interstitial H near the interface of monoclinic HfO2(001) on amorphous SiO2, 3.2 Å into the amorphous SiO2 from interface 2, bonded to 1 O at charge +1, bonded to 1 Si at charge -1
functional: HISS
remark: one site in one model; a metastable level in HSE06; its depth differs with its charge; the same calculation in HSE06 missed its lab check
defect level (0/-1) measured from the valence band edge of monoclinic HfO2: 4.16 eV